Simulation summary

When Co4RhIr [Immm] is calculated with r²SCAN, the electrons per atom (filled shells, Co 3d) is 7.7, the band centre from the Fermi level (filled shells, Co 3d) is -2.90 eV, the electrons per atom (filled shells, Rh 4d) is 8.4, the band centre from the Fermi level (filled shells, Rh 4d) is -3.00 eV, the electrons per atom (filled shells, Ir 5d) is 8.1 and the band centre from the Fermi level (filled shells, Ir 5d) is -3.24 eV. When K4RaCl6 [#63] is calculated with r²SCAN+rVV10, the electrons per atom (filled shells, K 3p) is 6.0, the band centre from the valence band top (filled shells, K 3p) is -10.94 eV, the electrons per atom (filled shells, Cl 3p) is 5.8 and the band centre from the valence band top (filled shells, Cl 3p) is -0.65 eV. When CsTlF2 [C2/m] is calculated with r²SCAN, the electrons per atom (filled shells, Cs 5p) is 5.9, the band centre from the valence band top (filled shells, Cs 5p) is -6.59 eV, the electrons per atom (filled shells, Tl 6s) is 1.8, the band centre from the valence band top (filled shells, Tl 6s) is -2.69 eV, the electrons per atom (filled shells, Tl 6p) is 0.6 and the band centre from the valence band top (filled shells, Tl 6p) is -2.50 eV. When EuVO4 [I41/amd] is calculated with r²SCAN, the electrons per atom (filled shells, Eu 5d) is 1.1, the band centre from the valence band top (filled shells, Eu 5d) is -2.83 eV, the electrons per atom (filled shells, Eu 4f) is 6.1, the band centre from the valence band top (filled shells, Eu 4f) is -0.95 eV, the electrons per atom (filled shells, V 3d) is 2.9 and the band centre from the valence band top (filled shells, V 3d) is -3.24 eV. We ran r²SCAN+rVV10 on PdC10N2H10Cl6 [#2] and found that its electrons per atom (filled shells, N 2p) is 3.1, its band centre from the valence band top (filled shells, N 2p) is -6.98 eV, its electrons per atom (filled shells, H 1s) is 0.6, its band centre from the valence band top (filled shells, H 1s) is -6.81 eV, its electrons per atom (filled shells, Pd 4d) is 8.8 and its band centre from the valence band top (filled shells, Pd 4d) is -1.36 eV. When Ba3MgSb2O9 [#164] is calculated with r²SCAN, the electrons per atom (filled shells, Ba 5p) is 5.9, the band centre from the valence band top (filled shells, Ba 5p) is -10.17 eV, the electrons per atom (filled shells, Sb 5s) is 0.7, the band centre from the valence band top (filled shells, Sb 5s) is -7.96 eV, the electrons per atom (filled shells, Sb 5p) is 1.1 and the band centre from the valence band top (filled shells, Sb 5p) is -4.49 eV. We ran r²SCAN on Ni2AgZn9 [P4/mmm] and found that its electrons per atom (filled shells, Ni 3d) is 9.1, its band centre from the Fermi level (filled shells, Ni 3d) is -1.86 eV, its electrons per atom (filled shells, Ag 4d) is 9.8, its band centre from the Fermi level (filled shells, Ag 4d) is -5.83 eV, its electrons per atom (filled shells, Zn 3d) is 10 and its band centre from the Fermi level (filled shells, Zn 3d) is -7.91 eV. We ran r²SCAN+rVV10 on K2SnCl4F2 [#12] and found that its electrons per atom (filled shells, K 3p) is 6.0, its band centre from the valence band top (filled shells, K 3p) is -11.12 eV, its electrons per atom (filled shells, Sn 5s) is 0.9, its band centre from the valence band top (filled shells, Sn 5s) is -7.01 eV, its electrons per atom (filled shells, Sn 5p) is 1.0 and its band centre from the valence band top (filled shells, Sn 5p) is -3.44 eV. We ran r²SCAN on Ag3InGa9 [#12] and found that its electrons per atom (filled shells, Ag 4d) is 9.7, its band centre from the Fermi level (filled shells, Ag 4d) is -5.53 eV, its electrons per atom (filled shells, In 5s) is 1.5, its band centre from the Fermi level (filled shells, In 5s) is -3.89 eV, its electrons per atom (filled shells, In 5p) is 1.3 and its band centre from the Fermi level (filled shells, In 5p) is -3.59 eV. We ran r²SCAN+U on SrV2SbO8 [C2/m] and found that its electrons per atom (filled shells, O 2p) is 4.9 and its band centre from the Fermi level (filled shells, O 2p) is -5.17 eV. When YRhAs [Pnma] is calculated with r²SCAN, the electrons per atom (filled shells, Y 4d) is 2.2, the band centre from the Fermi level (filled shells, Y 4d) is -2.74 eV, the electrons per atom (filled shells, Rh 4d) is 8.4, the band centre from the Fermi level (filled shells, Rh 4d) is -2.56 eV, the electrons per atom (filled shells, As 4s) is 1.5 and the band centre from the Fermi level (filled shells, As 4s) is -11.83 eV. When SrNi3Rh4O12 [#204] is calculated with r²SCAN+U, the electrons per atom (filled shells, Ni 3d) is 8.1, the band centre from the Fermi level (filled shells, Ni 3d) is -4.16 eV, the electrons per atom (filled shells, Rh 4d) is 7.0, the band centre from the Fermi level (filled shells, Rh 4d) is -3.47 eV, the electrons per atom (filled shells, O 2p) is 5.0 and the band centre from the Fermi level (filled shells, O 2p) is -4.27 eV. When La3Ru2B2N3 [I4/mmm] is calculated with r²SCAN, the electrons per atom (filled shells, La 5d) is 1.5, the band centre from the Fermi level (filled shells, La 5d) is -2.87 eV, the electrons per atom (filled shells, La 4f) is 0.2, the band centre from the Fermi level (filled shells, La 4f) is -2.27 eV, the electrons per atom (filled shells, Ru 4d) is 7.2 and the band centre from the Fermi level (filled shells, Ru 4d) is -2.53 eV. When Bi2CoO5 [C2/c] is calculated with r²SCAN+U, the electrons per atom (filled shells, O 2p) is 5.0 and the band centre from the valence band top (filled shells, O 2p) is -3.08 eV. We ran r²SCAN+rVV10 on Ba2InZrTe5 [#36] and found that its electrons per atom (filled shells, Ba 5p) is 6.0, its band centre from the Fermi level (filled shells, Ba 5p) is -14.31 eV, its electrons per atom (filled shells, In 5s) is 1.2, its band centre from the Fermi level (filled shells, In 5s) is -7.24 eV, its electrons per atom (filled shells, In 5p) is 1.8 and its electrons per atom (filled shells, Zr 4d) is 2.8. We ran r²SCAN+rVV10 on C11H10Cu2I2N2S [P-1] and found that its electrons per atom (filled shells, N 2p) is 3.3, its band centre from the valence band top (filled shells, N 2p) is -5.60 eV, its electrons per atom (filled shells, H 1s) is 0.6, its band centre from the valence band top (filled shells, H 1s) is -6.98 eV, its electrons per atom (filled shells, Cu 3d) is 9.8 and its band centre from the valence band top (filled shells, Cu 3d) is -1.36 eV.